crystal; case; method; intrinsic atomic orbital charge on Ru [e]; mean intrinsic atomic orbital charge per H2PO4 ligand [e]; mean intrinsic atomic orbital charge per water ligand [e]; intrinsic atomic orbital charge on the hydroxide ligand [e]; intrinsic atomic orbital charge on the most positive H [e]; spin population on Ru
water-solvated [Ru(H2PO4)2(OH)(H2O)3] complex; "octahedral, doublet, ligand bound by 2 phosphoryl O, protonated at phosphoryl O ×4; ligand, in any protonation state: phosphate"; ωB97M-V/SMD//B3LYP-D4 with no outer waters; 1.33; -0.67; 0.16; -0.48; 0.445; 0.85